| Crystal | Symmetry | System | Method | Mean of the two principal surface stresses (tension positive) [N/m] |
|---|---|---|---|---|
| YZrSb (001) surface | I4/mmm, no. 139 | terminated by Y over Sb | r²SCAN+rVV10 | -0.6 |
| Cd2Zn2TeSe3 | C2 | (30-1) surface, ending in Cd2Zn2TeSe3 over Cd2Zn2TeSe3 | r²SCAN+rVV10 | 0.3 |
| Ti6In2O (110) surface | C2/m, no. 12 | terminated by TiIn over 2 Ti | r2SCAN | 2.1 |
| Ti5Si3B (0001) surface | P6_3/mcm, no. 193 | terminated by half a layer of Ti2B over Ti3Si3 | r2SCAN | 0.9 |
| K2U3O8(IO3)4 (011) surface | P-1, no. 2 | terminated by K over O | r2SCAN | -0.1 |
| potassium bromoplatinite (100) surface | P4/mmm, no. 123 | terminated by half a layer of K over 2 Br | r²SCAN+rVV10 | -0.2 |
| Zr2TaC2 (10-1) surface | C2/c, no. 15 | terminated by Zr2TaC2 over Zr2TaC2 | r2SCAN | 2.5 |
| orthorhombic dimanganese boride (111) surface | Fddd, no. 70 | terminated by Mn over 2 Mn | r2SCAN | 0.3 |
| Gd3CoNi (100) surface | C2/m, no. 12 | terminated by Ni over Gd | r2SCAN | 0.5 |
| Ba2Pd2Ga3 (100) surface | C2/m, no. 12 | terminated by Ga over Ba | r2SCAN | 0.4 |
| Ca5Pt2 (001) surface | C2/c, no. 15 | terminated by half a layer of Ca over Ca and CaPt | r2SCAN | 0.8 |
| BaIn2P2 (001) surface | P2_1/m, no. 11 | terminated by Ba over In | r²SCAN+rVV10 | 0.6 |